Calculated properties

HSE06+D3(BJ) run on Al2Sn2Si2O11 (space group P-1) finished: calculated energy band gap = 3.7 eV
PBEsol run on Au4Ag5In (space group C2/m), (100)-oriented surface, 7.2 Å thick layer finished: workfunction = 4.5 eV